According to r²SCAN ΔSCF on HSE06 geometries, an O atom (bonded to 3 Si at 1.76 to 1.78 Å; 4.3 Å from the defect's centre; 3.0 Å into the amorphous SiO2 from the interface) at an O vacancy (charge +2; 4.8 Å into the amorphous SiO2 from the interface) in a stack of amorphous Al2O3 on amorphous SiO2 (remark: atoms' shifts narrowly missed their lab check; one small model of the interface; atoms move off their sites) has an O 1s CLS vs. the same atom with the defect absent of 2.65 eV. At the r²SCAN ΔSCF on r²SCAN+rVV10 geometries level, an As atom (bonded to 3 H, and to Hf of the surface) of intact adsorbed AsH3 on clean monoclinic HfO2(-111) slab (at a coverage of 0.76/nm²) (remark: its lab check passed, but had no case like this; its calibration, in a metal, may not carry over) shows an As 3d5/2 core ionization energy (relative to the vacuum level of the surface with no adsorbate, calibrated using one experimental peak) of 48.55 eV. At the r²SCAN-D4//rev-vdW-DF2 level, the sublimation Al2(tBu)4(CH5N2)2(s) → Al2(tBu)4(CH5N2)2(g) (CH5N2 has SMILES CN[NH-]) (molecular crystal, SG P21/c, 4 f.u./primitive cell, hypothetical packing modeled on the Ga analog) (remark: the same calculation in rev-vdW-DF2 missed its lab check on differences between like compounds) shows a sublimation energy at 0 K without ZPE of 128.0 kJ mol⁻¹, a subl. enthalpy (298 K, ΔE_static − 2RT approximation) of 123.0 kJ mol⁻¹ and a D4 contribution to ΔE_sub (static) of 83.8 kJ mol⁻¹. According to G0W0@ωB97X-D3(BJ)//ωB97X-D3(BJ), gaseous V(SiMe3)Cl3 (name: trichloro(trimethylsilyl)vanadium) (remark: not checked against measurements) has an electron binding energy of occupied level 1, numbered downward from the highest with degenerate levels taken together of 8.9 eV, an electron binding energy of occupied level 2, numbered downward from the highest with degenerate levels taken together of 8.9 eV, an electron binding energy of occupied level 3, numbered downward from the highest with degenerate levels taken together of 9.3 eV, an electron binding energy of occupied level 4, numbered downward from the highest with degenerate levels taken together of 11.4 eV, an electron binding energy of occupied level 5, numbered downward from the highest with degenerate levels taken together of 11.4 eV and an electron binding energy of occupied level 6, numbered downward from the highest with degenerate levels taken together of 11.9 eV.